Computed values

Within r2SCAN+rVV10, a surface Si atom (bonded to 3 N, and to C of the adsorbate; 0.1 Å below the adsorbate-free surface's top heavy atom) beside reacted CH4 (split into CH3 (on Si) and H (on N)) on pristine (0001) facet of β-phase Si₃N₄ (surface coverage 0.67 nm⁻²) (remark: the surface is metastable, as it has a lower form; other products may be lower) is found to have a Si-N bond length (min) of 1.64 Å, a maximum bond distance r_max(Si–N) of 1.85 Å and a r(Si_surf–C_ads) of 1.86 Å.

Within r2SCAN+rVV10, a Si atom (in C5H15N2Si; bonded to 2 N and C, and to 2 W of the surface) of reacted SiMe2(NMe2)2 (split into C5H15N2Si (on W) and CH3 (on W)) on bare W(110) (coverage 0.88 per nm²) (remark: other products may be lower) is found to have a Si-N bond length (min) of 1.74 Å, a maximum bond distance r_max(Si–N) of 1.87 Å, a r(Si-C) of 1.91 Å, a length of the shortest bond from silicon to surface tungsten of 2.55 Å, a longest Si–W bond length to the surface of 2.85 Å and a perpendicular height above the outermost heavy atom of the adsorbate-free substrate of 2.3 Å.